Calculated properties

Within rev-vdW-DF2, subsurface interstitial F under the Si-terminated hexagonal MoSi2(10-11) surface (1.4 F atoms/nm², most stable site up to 2.15 Å deep) is found to have a F height above the topmost atoms of the clean surface of -2.16 Å, a closest fluorine–silicon contact distance of 1.80 Å, a closest fluorine–molybdenum contact distance of 2.09 Å and a Bader charge on F of -0.95 e. Within rev-vdW-DF2, atomic F on the Si-terminated tetragonal WSi<sub>2</sub>(112) surface (the most weakly bound atom of an adsorbed layer of 4.8 F atoms/nm² (4 per cell), with the others left on the surface, most stable site) is found to have a F height above the topmost atoms of the clean surface of 1.70 Å, a closest fluorine–silicon contact distance of 1.63 Å, a distance from F to its nearest F neighbor in the adlayer of 4.54 Å and a Bader charge on F of -0.83 e. subsurface interstitial F under the Si/Ti-terminated Ti5Si3(0001) surface (2.1 F atoms/nm², most stable site 2.15 to 4.3 Å deep) was studied in rev-vdW-DF2, where its F height above the topmost atoms of the clean surface equals -3.82 Å, its closest fluorine–titanium contact distance equals 2.25 Å and its Bader charge on F equals -0.87 e. the TS for inward diffusion of F at Al-terminated NiAl(100) (the most weakly bound atom of an adsorbed layer of 4.5 F atoms/nm² (3 per cell), with the others left on the surface, between its most stable site on the surface and that up to 2.15 Å deep) was studied in rev-vdW-DF2 (remark: the saddle leads to a state with another adatom moved), where its F height above the topmost atoms of the clean surface equals -0.96 Å, its closest fluorine–aluminum contact distance equals 1.95 Å, its closest fluorine–nickel contact distance equals 2.16 Å, its distance from F to its nearest F neighbor in the adlayer equals 4.09 Å and its Bader charge on F equals -0.99 e.